DFT results

Calculations on Ir2P [Fm-3m] ((111) top surface, current in that plane and perpendicular to [10-1], single crystal with fully diffuse surfaces) with r²SCAN + a Boltzmann size-effect model (remark: not checked against measurements; its bulk resistivity comes from a calculation that missed its lab check; the lattice has imaginary phonons at 295 K in one or more functionals) yield an electrical resistivity as a 5 nm thin film at 295 K of 13.3 μΩ cm, an electrical resistivity as a 10 nm thin film at 295 K of 8.84 μΩ cm and an electrical resistivity as a 20 nm thin film at 295 K of 6.35 μΩ cm.
Calculations on fluorite-type platinum dialuminide [Fm3̄m, cubic] (averaged over orientations, single crystal with fully diffuse surfaces) with r²SCAN + a Boltzmann size-effect model (remark: not checked against measurements; its bulk resistivity comes from a calculation that missed its lab check) yield an electrical resistivity as a 5 nm thin film at 295 K of 14.5 μΩ cm, an electrical resistivity as a 10 nm thin film at 295 K of 10.8 μΩ cm, an electrical resistivity as a 20 nm thin film at 295 K of 8.72 μΩ cm and an electrical resistivity as a 50 nm thin film at 295 K of 7.48 μΩ cm.
Calculations on CaCo₂Si₂ [I4/mmm, tetragonal] ((001) top surface, current in that plane and perpendicular to [100], single crystal with fully diffuse surfaces) with r²SCAN + a Boltzmann size-effect model (remark: not checked against measurements; its bulk resistivity comes from a calculation that missed its lab check) yield an electrical resistivity as a 5 nm thin film at 295 K of 35.1 μΩ cm, an electrical resistivity as a 10 nm thin film at 295 K of 25.2 μΩ cm and an electrical resistivity as a 20 nm thin film at 295 K of 19.6 μΩ cm.
Calculations on Sc₂RuIn [P4/mmm, tetragonal] (averaged over orientations, single crystal with fully diffuse surfaces) with PBEsol + a Boltzmann size-effect model (remark: not checked against measurements; its bulk resistivity comes from a calculation that missed its lab check) yield an electrical resistivity as a 5 nm thin film at 295 K of 34.6 μΩ cm, an electrical resistivity as a 10 nm thin film at 295 K of 24.6 μΩ cm, an electrical resistivity as a 20 nm thin film at 295 K of 19.4 μΩ cm and an electrical resistivity as a 50 nm thin film at 295 K of 16.3 μΩ cm.
Calculations on AuCu3-type lanthanum tristannide (averaged over orientations, single crystal with fully diffuse surfaces) with RPBE + a Boltzmann size-effect model (remark: not checked against measurements; its bulk resistivity comes from a calculation that missed its lab check; the lattice has imaginary phonons at 295 K in one or more functionals) yield an electrical resistivity as a 5 nm thin film at 295 K of 34.0 μΩ cm, an electrical resistivity as a 10 nm thin film at 295 K of 28.9 μΩ cm, an electrical resistivity as a 20 nm thin film at 295 K of 26.3 μΩ cm and an electrical resistivity as a 50 nm thin film at 295 K of 24.9 μΩ cm.
Calculations on YRu₂Si₂ [I4/mmm, tetragonal] ((111) top surface, current in that plane and perpendicular to [1-10], single crystal with fully diffuse surfaces) with r²SCAN + a Boltzmann size-effect model (remark: not checked against measurements; its bulk resistivity comes from a calculation that missed its lab check) yield an electrical resistivity as a 5 nm thin film at 295 K of 19.5 μΩ cm, an electrical resistivity as a 10 nm thin film at 295 K of 15.8 μΩ cm and an electrical resistivity as a 20 nm thin film at 295 K of 13.7 μΩ cm.
Calculations on hexagonal tantalum diboride (averaged over orientations, single crystal with fully diffuse surfaces) with r²SCAN + a Boltzmann size-effect model (remark: not checked against measurements; its bulk resistivity comes from a calculation that missed its lab check) yield an electrical resistivity as a 5 nm thin film at 295 K of 17.3 μΩ cm, an electrical resistivity as a 10 nm thin film at 295 K of 14.4 μΩ cm, an electrical resistivity as a 20 nm thin film at 295 K of 12.8 μΩ cm and an electrical resistivity as a 50 nm thin film at 295 K of 12.0 μΩ cm.
Calculations on D022 Al3Ti [I4/mmm] ((110) top surface, current in that plane and perpendicular to [1-11], single crystal with fully diffuse surfaces, D022 structure) with r²SCAN + a Boltzmann size-effect model (remark: not checked against measurements; its bulk resistivity comes from a calculation that missed its lab check) yield an electrical resistivity as a 5 nm thin film at 295 K of 16.6 μΩ cm, an electrical resistivity as a 10 nm thin film at 295 K of 13.2 μΩ cm and an electrical resistivity as a 20 nm thin film at 295 K of 11.4 μΩ cm.
With r²SCAN + a Boltzmann size-effect model, we obtain for 4H hexagonal silver ((10-11) top surface, current along [-12-10], single crystal with fully diffuse surfaces) an electrical resistivity as a 5 nm thin film at 295 K of 6.30 μΩ cm, an electrical resistivity as a 10 nm thin film at 295 K of 4.40 μΩ cm and an electrical resistivity as a 20 nm thin film at 295 K of 3.32 μΩ cm.
With r²SCAN + a Boltzmann size-effect model, we obtain for delta-AuSn (averaged over orientations, single crystal with fully diffuse surfaces) (remark: not checked against measurements; its bulk resistivity comes from a calculation that missed its lab check) an electrical resistivity as a 5 nm thin film at 295 K of 22.4 μΩ cm, an electrical resistivity as a 10 nm thin film at 295 K of 17.2 μΩ cm, an electrical resistivity as a 20 nm thin film at 295 K of 14.4 μΩ cm and an electrical resistivity as a 50 nm thin film at 295 K of 12.8 μΩ cm.
Calculations on CaF2-type PtGa₂ ((001) top surface, current in that plane and perpendicular to [110], single crystal with fully diffuse surfaces) with r²SCAN + a Boltzmann size-effect model (remark: not checked against measurements; its bulk resistivity comes from a calculation that missed its lab check) yield an electrical resistivity as a 5 nm thin film at 295 K of 20.3 μΩ cm, an electrical resistivity as a 10 nm thin film at 295 K of 15.6 μΩ cm and an electrical resistivity as a 20 nm thin film at 295 K of 13.0 μΩ cm.
Calculations on L10 TiGa (averaged over orientations, single crystal with fully diffuse surfaces) with PBEsol + a Boltzmann size-effect model (remark: not checked against measurements; its bulk resistivity comes from a calculation that missed its lab check) yield an electrical resistivity as a 5 nm thin film at 295 K of 27.4 μΩ cm, an electrical resistivity as a 10 nm thin film at 295 K of 22.1 μΩ cm, an electrical resistivity as a 20 nm thin film at 295 K of 19.3 μΩ cm and an electrical resistivity as a 50 nm thin film at 295 K of 17.7 μΩ cm.
With r²SCAN + a Boltzmann size-effect model, we obtain for B33 ZrAl ((110) top surface, current in that plane and perpendicular to [001], single crystal with fully diffuse surfaces) (remark: not checked against measurements; its bulk resistivity comes from a calculation that missed its lab check) an electrical resistivity as a 5 nm thin film at 295 K of 75.1 μΩ cm, an electrical resistivity as a 10 nm thin film at 295 K of 60.5 μΩ cm and an electrical resistivity as a 20 nm thin film at 295 K of 53.3 μΩ cm.
Calculations on L12 TiIr₃ [Pm3̄m, cubic] ((110) top surface, current in that plane and perpendicular to [001], single crystal with fully diffuse surfaces) with r²SCAN + a Boltzmann size-effect model (remark: not checked against measurements; its bulk resistivity comes from a calculation that missed its lab check) yield an electrical resistivity as a 5 nm thin film at 295 K of 18.6 μΩ cm, an electrical resistivity as a 10 nm thin film at 295 K of 15.7 μΩ cm and an electrical resistivity as a 20 nm thin film at 295 K of 14.2 μΩ cm.
Calculations on Ta [Im-3m] (averaged over orientations, single crystal with fully diffuse surfaces) with RPBE + a Boltzmann size-effect model yield an electrical resistivity as a 5 nm thin film at 295 K of 18.2 μΩ cm, an electrical resistivity as a 10 nm thin film at 295 K of 16.0 μΩ cm, an electrical resistivity as a 20 nm thin film at 295 K of 14.9 μΩ cm and an electrical resistivity as a 50 nm thin film at 295 K of 14.3 μΩ cm.
Calculations on fcc gold (averaged over orientations, single crystal with fully diffuse surfaces) with PBEsol + a Boltzmann size-effect model yield an electrical resistivity as a 5 nm thin film at 295 K of 9.30 μΩ cm, an electrical resistivity as a 10 nm thin film at 295 K of 6.11 μΩ cm, an electrical resistivity as a 20 nm thin film at 295 K of 4.32 μΩ cm and an electrical resistivity as a 50 nm thin film at 295 K of 3.13 μΩ cm.
Calculations on ZrSi2-type LuGe₂ ((011) top surface, current along [100], single crystal with fully diffuse surfaces) with r²SCAN + a Boltzmann size-effect model (remark: not checked against measurements; its bulk resistivity comes from a calculation that missed its lab check) yield an electrical resistivity as a 5 nm thin film at 295 K of 40.1 μΩ cm, an electrical resistivity as a 10 nm thin film at 295 K of 30.7 μΩ cm and an electrical resistivity as a 20 nm thin film at 295 K of 26.1 μΩ cm.
Calculations on D022 vanadium trialuminide ((100) top surface, current in that plane and perpendicular to [010], single crystal with fully diffuse surfaces, D022 structure) with r²SCAN + a Boltzmann size-effect model (remark: not checked against measurements; its bulk resistivity comes from a calculation that missed its lab check) yield an electrical resistivity as a 5 nm thin film at 295 K of 86.7 μΩ cm, an electrical resistivity as a 10 nm thin film at 295 K of 63.0 μΩ cm and an electrical resistivity as a 20 nm thin film at 295 K of 48.2 μΩ cm.
Calculations on CaAg₂Ge₂ [I4/mmm, tetragonal] ((110) top surface, current along [1-10], single crystal with fully diffuse surfaces) with r²SCAN + a Boltzmann size-effect model (remark: not checked against measurements; its bulk resistivity comes from a calculation that missed its lab check) yield an electrical resistivity as a 5 nm thin film at 295 K of 33.8 μΩ cm, an electrical resistivity as a 10 nm thin film at 295 K of 23.9 μΩ cm and an electrical resistivity as a 20 nm thin film at 295 K of 18.6 μΩ cm.
Calculations on L12 ScPd3 [Pm-3m] (averaged over orientations, single crystal with fully diffuse surfaces) with RPBE + a Boltzmann size-effect model (remark: not checked against measurements; its bulk resistivity comes from a calculation that missed its lab check) yield an electrical resistivity as a 5 nm thin film at 295 K of 27.8 μΩ cm, an electrical resistivity as a 10 nm thin film at 295 K of 20.7 μΩ cm, an electrical resistivity as a 20 nm thin film at 295 K of 16.6 μΩ cm and an electrical resistivity as a 50 nm thin film at 295 K of 14.0 μΩ cm.
With r²SCAN + a Boltzmann size-effect model, we obtain for B20 PtAl ((001) top surface, current in that plane and perpendicular to [100], single crystal with fully diffuse surfaces) (remark: not checked against measurements; its bulk resistivity comes from a calculation that missed its lab check; leaves out conduction by topological surface states) an electrical resistivity as a 5 nm thin film at 295 K of 63.2 μΩ cm, an electrical resistivity as a 10 nm thin film at 295 K of 44.6 μΩ cm and an electrical resistivity as a 20 nm thin film at 295 K of 33.8 μΩ cm.
Calculations on CrB-type HfAl [Cmcm, orthorhombic] ((111) top surface, current along [10-1], single crystal with fully diffuse surfaces) with r²SCAN + a Boltzmann size-effect model (remark: not checked against measurements; its bulk resistivity comes from a calculation that missed its lab check) yield an electrical resistivity as a 5 nm thin film at 295 K of 50.8 μΩ cm, an electrical resistivity as a 10 nm thin film at 295 K of 39.2 μΩ cm and an electrical resistivity as a 20 nm thin film at 295 K of 33.4 μΩ cm.
With r²SCAN + a Boltzmann size-effect model, we obtain for MgAu₂Ga [P6₃/mmc, hexagonal] ((0001) top surface, current in that plane and perpendicular to [11-20], single crystal with fully diffuse surfaces) (remark: not checked against measurements; its bulk resistivity comes from a calculation that missed its lab check) an electrical resistivity as a 5 nm thin film at 295 K of 13.6 μΩ cm, an electrical resistivity as a 10 nm thin film at 295 K of 10.2 μΩ cm and an electrical resistivity as a 20 nm thin film at 295 K of 8.30 μΩ cm.
With r²SCAN + a Boltzmann size-effect model, we obtain for ThCr2Si2-type ScCo₂Si₂ ((100) top surface, current along [010], single crystal with fully diffuse surfaces) (remark: not checked against measurements; its bulk resistivity comes from a calculation that missed its lab check) an electrical resistivity as a 5 nm thin film at 295 K of 35.7 μΩ cm, an electrical resistivity as a 10 nm thin film at 295 K of 27.5 μΩ cm and an electrical resistivity as a 20 nm thin film at 295 K of 22.9 μΩ cm.